Calculated properties

| compound | method | remark | result |
|---|---|---|---|
| LaCd (100) on a CoPt (001) substrate | r²SCAN+rVV10 | - | interface separation energy 4.12 J m-2; d_min (film–substrate) 2.95 Å; contact potential difference V_CPD -2.26 eV |
| Rh (001)/anatase-type TiO2 (001) | r²SCAN+rVV10 | this method failed a lab check: a work of adhesion's change between two substrates | work of interfacial separation per unit area 1.81 J m-2; work of adhesion W_ad (at most 2γ_metal) 1.81 J m-2; contact angle θ 114 deg |
| Al (100) on a Nb2Se9 (001) substrate | r²SCAN+rVV10 | this method failed a lab check: work of separation | interface separation energy 1.48 J m-2 |
| RuO2 (110) on a Co2Si (100) substrate | r²SCAN+rVV10 | - | interface separation energy 3.55 J m-2; d_min (film–substrate) 1.75 Å; contact potential difference V_CPD 1.46 eV |
| P63/mmc Nb2AlC(0001) on P63/m Ba4Ta2O9(0001) | r²SCAN+rVV10 | this method failed a lab check: work of separation | interface separation energy 0.286 J m-2 |
| Pt (111)/Bi2O3 (010) | r²SCAN+rVV10 | this method failed a lab check: a work of adhesion's change between two substrates | work of interfacial separation per unit area 1.01 J m-2; work of adhesion W_ad (at most 2γ_metal) 1.01 J m-2; contact angle θ 121 deg |
| trigonal La2O3 (0001) on an AlAs (110) substrate, lattice match 3 | r²SCAN+rVV10 | - | interface separation energy 1.55 J m-2; d_min (film–substrate) 1.75 Å; interface dipole potential -2.11 eV |
| Sc (0001)/CaF2 (110) | r²SCAN+rVV10 | this method failed a lab check: a work of adhesion's change between two substrates | work of interfacial separation per unit area 0.970 J m-2; work of adhesion W_ad (at most 2γ_metal) 0.970 J m-2; contact angle θ 111 deg |
| Fddd RuAl2(001) on P-3m1 SrZn2P2(0001) | r²SCAN+rVV10 | - | interface separation energy 1.64 J m-2; d_min (film–substrate) 2.49 Å; interface dipole potential 0.402 eV |
| I4/mmm In(101) on I4/mmm Pt2Si(112) | r²SCAN+rVV10 | - | interface separation energy 2.09 J m-2; d_min (film–substrate) 2.78 Å; contact potential difference V_CPD -1.33 eV |
| CoAl2O4 (100) on a SrTiO3 (100) substrate | r²SCAN+rVV10 | - | interface separation energy 2.31 J m-2; d_min (film–substrate) 1.87 Å; interface dipole potential 1.37 eV |
| Ti4O5 (001) on a bcc W (100) substrate | r²SCAN+rVV10 | - | interface separation energy 4.21 J m-2; d_min (film–substrate) 2.11 Å; contact potential difference V_CPD -2.17 eV |
| Al (100) on a MgGeO3 (110) substrate | r²SCAN+rVV10 | this method failed a lab check: work of separation | interface separation energy 0.795 J m-2 |
| LaMg2 (100) on a MgO (100) substrate | r²SCAN+rVV10 | this method failed a lab check: work of separation | interface separation energy 0.632 J m-2 |
| Ag (111) on a Hf (0001) substrate | r²SCAN+rVV10 | - | interface separation energy 3.03 J m-2; d_min (film–substrate) 2.74 Å; contact potential difference V_CPD -0.0240 eV |
| MoP (10-10) on a MgV2O6 (001) substrate | r²SCAN+rVV10 | this method failed a lab check: work of separation | interface separation energy 0.588 J m-2 |